First-principles data

single Hf atom adsorbed at the B step edge (triangular microfacet) of Al(111); transition-state theory on PBEsol with r2SCAN+rVV10's prefactor (remark: the same calculation in r2SCAN+rVV10 missed its lab check on barriers; the adatom is metastable, as it's lower once it enters or rearranges the surface; the prefactor is assumed, and may be tenfold off; only a scale, as the barrier is under 3 kT); rate per path of hopping along the step's foot (400 °C) 1.1e+11 s⁻¹
a single Ru adatom at a close-packed step of Nb(110); transition-state theory on r2SCAN+rVV10 with PBEsol's prefactor (remark: this method missed its lab check on barriers; the adatom is metastable, as it's lower once it enters or rearranges the surface; the slab's magnetism may be an artefact); rate per path of hopping along the step's foot (25 °C) 120000 s⁻¹; rate per path of hopping along the step's foot (100 °C) 3.4e+06 s⁻¹; rate per path of hopping along the step's foot (250 °C) 1.5e+08 s⁻¹; rate per path of hopping along the step's foot (400 °C) 1.3e+09 s⁻¹
single Nb adatom at a close-packed step of Mo(110); transition-state theory on PBEsol with r2SCAN+rVV10's prefactor (remark: the same calculation in r2SCAN+rVV10 missed its lab check on barriers); rate per path of hopping along the step's foot (25 °C) 660 s⁻¹; rate per path of hopping along the step's foot (100 °C) 57000 s⁻¹; rate per path of hopping along the step's foot (250 °C) 9.1e+06 s⁻¹; rate per path of hopping along the step's foot (400 °C) 1.5e+08 s⁻¹
single Hf adatom at a close-packed step of Ta(110); transition-state theory on r2SCAN+rVV10 with PBEsol's prefactor (remark: this method missed its lab check on barriers; the program warned about an electronic state; the slab's magnetism may be an artefact); rate per path of hopping along the step's foot (25 °C) 850000 s⁻¹; rate per path of hopping along the step's foot (100 °C) 1.6e+07 s⁻¹; rate per path of hopping along the step's foot (250 °C) 4.3e+08 s⁻¹; rate per path of hopping along the step's foot (400 °C) 2.7e+09 s⁻¹
single Ni adatom at a close-packed step of Ag(100); transition-state theory on RPBE with r2SCAN+rVV10's prefactor (remark: the same calculation in r2SCAN+rVV10 missed its lab check on barriers; the adatom is metastable, as it's lower once it enters or rearranges the surface; functionals disagree on its spin); rate per path of hopping along the step's foot (25 °C) 59000 s⁻¹; rate per path of hopping along the step's foot (100 °C) 2.2e+06 s⁻¹; rate per path of hopping along the step's foot (250 °C) 1.4e+08 s⁻¹; rate per path of hopping along the step's foot (400 °C) 1.4e+09 s⁻¹